DFT results

At the r2SCAN+U level, SnHf7Cr8F48 (space group I4/mmm) (remark: the magnetic order is undecided) shows a largest atom-resolved magnetic moment of 3.17 Bohr magnetons, a Js of 0.17 T and an energy advantage of parallel spin alignment over the best alternative arrangement of -1 meV per magnetic atom.

At the r²SCAN level, FeLuC2 (space group Amm2) (remark: the magnetic order is undecided) shows a largest atom-resolved magnetic moment of 1.68 Bohr magnetons, a Js of 0.43 T, an abs(P(EF)) of 54 % and an energy advantage of parallel spin alignment over the best alternative arrangement of 4 meV per magnetic atom.

According to r²SCAN, GdKSiS4 (space group P21/m) (remark: the magnetic order is undecided) has a largest atom-resolved magnetic moment of 6.98 Bohr magnetons, a Js of 0.00 T and an energy advantage of parallel spin alignment over the best alternative arrangement of 0.0 meV per magnetic atom.

At the r2SCAN+U level, Ni2Ca3O7 (space group Cmc21) (remark: the magnetic order is undecided) shows a largest atom-resolved magnetic moment of 0.61 Bohr magnetons, a Js of 0.00 T, an abs(P(EF)) of 100 % and an energy advantage of parallel spin alignment over the best alternative arrangement of 2 meV per magnetic atom.

According to r²SCAN, Ir17MnLa27 (space group P1) (remark: the magnetic order is undecided) has a largest atom-resolved magnetic moment of 3.85 Bohr magnetons, a Js of 0.02 T, an abs(P(EF)) of 11 % and an energy advantage of parallel spin alignment over the best alternative arrangement of 3 meV per magnetic atom.

According to r2SCAN+U, MnBF5 (space group Pnma) has a largest atom-resolved magnetic moment of 4.12 Bohr magnetons, a Js of 0.00 T and an energy advantage of parallel spin alignment over the best alternative arrangement of -10 meV per magnetic atom.

According to r2SCAN+rVV10, Mo7CrS16 (space group P-6m2) has a largest atom-resolved magnetic moment of 0.79 Bohr magnetons, a Js of 0.00 T and an energy advantage of parallel spin alignment over the best alternative arrangement of -6 meV per magnetic atom.

At the r²SCAN level, Ga4Ti2Lu (space group I4/mmm) shows a largest atom-resolved magnetic moment of 0.71 Bohr magnetons, a Js of 0.00 T, an abs(P(EF)) of 0.00 % and an energy advantage of parallel spin alignment over the best alternative arrangement of -12 meV per magnetic atom.